DFT results

[PBE+D3(BJ)] ordered In0.5Ga0.5S (P-3m1): electron band mass = 0.17 mₑ
[PBEsol] orthorhombic platinum monosilicide(100) (Pnma), 11.2 Å film: surface formation energy = 1.76 J/m²
[LDA] AlIn2As2Sb (Imm2): cell volume per atom = 27.7 Å³ per atom
[PBE] NiAs-type palladium monoantimonide(10-10), 10.7 Å film: average nearest-neighbor distance ⟨dNN⟩ = 2.720 angstrom, geometric slab thickness excluding atomic radii = 9.135 angstrom, shortest interatomic distance d_min = 2.707 angstrom
[r2SCAN+D3(BJ)] Bi2Hg3S2Cl8 (C2/m): electron band mass = 1.44 mₑ
[revPBE] CoAl (cobalt monoaluminide) (R-3m): total magnetic moment per atom = 0.36 Bohr magnetons per atom
[MACE-MPA-0 (machine-learned potential)] Pb3SnPt4Ti4 (P-43m): ΔEf = -0.58 eV atom⁻¹
[MACE-MPA-0 (machine-learned potential)] Al2CuCoRu2 (Cmmm): lowest zone-centre optic mode frequency (negative when imaginary) = 80.31 cm⁻¹
[LDA] In2MnFeO6 (P-6m2), neutral In vacancy, 30-atom cell: DOS within ~0.4 eV of EF = 0.256 states/eV per atom, spin polarization around the Fermi energy = 21.22 %, cell spin magnetic moment = 21.97 μ_B, largest atomic spin magnetic moment = 3.556 μ_B
[PBE] Zr3CN2 (I4/mmm): cell volume per atom = 12.5 Å³ per atom
[PBEsol] Cr4InAgSe8 (F-43m), neutral missing Se atom (VSe) (next to 3 Cr and 1 In), 28-atom cell: average displacement of first-nearest-neighbor atoms away from the defect site = -0.152 angstrom, largest atomic shift in the host crystal = 0.809 angstrom
[PBEsol] GeCrTe3, Al-on-Cr substitution (AlCr) in a sheet, 25% Al: cell spin magnetic moment = 9 μ_B, largest atomic spin magnetic moment = 2.807 μ_B
[PBE+D3(BJ)] ordered Sb2Se1.5Te1.5 (Cm): ΔEf = -0.18 eV atom⁻¹
[PBE] CuSr2O2Br2(100) (I4/mmm), 6.0 Å film: surface formation energy = 0.95 J/m²
[PBE+D3(BJ)] ordered WS1.5Se0.5 (C2/m), Bi-on-W substitution (BiW) (next to 4 S and 2 Se), 1 in 8: substitutional energy = 5.98 eV
[HSE06@PBE] ZrO2 (zirconium(IV) oxide) (P4_2/nmc), (100) surface plane, 9.1 Å film: CBM depth below vacuum = 1.51 eV [lab value: ZrO2 (phase not stated): electron affinity 2.07 eV]
[PBE] L12 Pt3Pd(111), 6.9 Å film: surface formation energy = 1.55 J/m²
[r2SCAN] LaYO3 (lanthanum yttriate) (R32), (10-10) surface plane, 6.9 Å film: calculated minimum direct band gap = 3.248 eV
[PBEsol] NiPdGeSi (P2_1/m), neutral missing Ni atom (VNi), 32-atom cell, from the pure elements: defect formation enthalpy ΔHf = 1.44 eV
[PBEsol+U] AgBiMo2O8 (I-4): electron band mass = 1.52 mₑ
[PBEsol] VIr3 (I4/mmm), (100) surface, 3.8 Å film: average nearest-neighbor distance ⟨dNN⟩ = 2.441 angstrom, geometric slab thickness excluding atomic radii = 1.734 angstrom, shortest interatomic distance d_min = 2.437 angstrom
[BLYP] Heusler SnMnNi2 (Fm-3m), Sb-on-Sn substitution (SbSn), 25% Sb: DOS within ~0.4 eV of EF = 0.618 states/eV per atom, spin polarization around the Fermi energy = -25.13 %, cell spin magnetic moment = 15.63 μ_B, largest atomic spin magnetic moment = 3.576 μ_B
[PBE+D3(BJ)] ordered Ge1.5Si1.5N4 (C2), neutral missing Ge atom (VGe) (site 2 of 2), 28-atom cell, from the pure elements (remark: doubtful: it includes the strain energy of another functional's geometry): defect formation enthalpy ΔHf = 8.15 eV
[LDA] ordered Na0.5Li0.5Ta0.5Nb0.5O3 (R3): calculated band-gap energy = 4.17 eV